Compound; System; Functional; Remark; Thermochemical threshold energy at 0 K [eV]
gas-phase dissociative ionization e⁻ + Ru(PhEt)(dmbd) → Ru(PhEt) + dmbd⁺ + 2 e⁻; PhEt: ethylbenzene, dmbd: 2,3-dimethylbutadiene; r2SCAN-D4//ωB97X-D3(BJ); "not checked against measurements; the double hybrid and the other functionals disagree"; 11.95
process e⁻ + Bi(OH)3 → Bi(OH)2⁻ + OH (DEA, gas phase); -; r2SCAN-D4//ωB97X-D3(BJ); not checked against measurements; 2.09
the gas-phase dissociative ionization e⁻ + CF3CH2 → CF3 + CH2⁺ + 2 e⁻; parent molecule: 2,2,2-trifluoroethyl radical; r2SCAN-D4//ωB97X-D3(BJ); not checked against measurements; 14.96
gas-phase dissociative ionization e⁻ + SnH3(SiMe3) → SnH2(SiMe3)⁺ + H + 2 e⁻; -; ωB97M-V//ωB97X-D3(BJ); not checked against measurements; 9.70
dissociative ionization of gaseous V(O)H into VO + H⁺ + 2 e⁻ by electron impact; -; ωB97M-V//ωB97X-D3(BJ); not checked against measurements; 16.05
gas-phase DEA channel SnH3(CH=CH2) + e⁻ → SnH3⁻ + C2H3; -; B2GP-PLYP-D3(BJ)//ωB97X-D3(BJ); not checked against measurements; 1.43
gas-phase DEA channel GaCl2(OCH2CF3) + e⁻ → GaCl2 + OCH2CF3⁻; -; r2SCAN-D4//ωB97X-D3(BJ); not checked against measurements; 1.20
gas-phase dissociative electron attachment e⁻ + SiH2(NMe3) → SiH(NMe3) + H⁻; -; r2SCAN-D4//ωB97X-D3(BJ); not checked against measurements; 2.49
dissociative electron attachment to gas-phase SiF3O yielding O⁻ and SiF3; -; B2GP-PLYP-D3(BJ)//ωB97X-D3(BJ); not checked against measurements; 3.48
gas-phase dissociative electron attachment e⁻ + Mo(NtBu)2Br2 → Mo(NtBu)2Br⁻ + Br; -; PBE0-D3(BJ)//ωB97X-D3(BJ); not checked against measurements; 2.11
dissociative electron attachment to gas-phase AlOF2 yielding F⁻ and AlOF; -; PBE0-D3(BJ)//ωB97X-D3(BJ); not checked against measurements; 1.73
gas-phase dissociative ionization e⁻ + AlMe2(vinyl) → AlMe(vinyl) + CH3⁺ + 2 e⁻; -; PBE0-D3(BJ)//ωB97X-D3(BJ); not checked against measurements; 13.40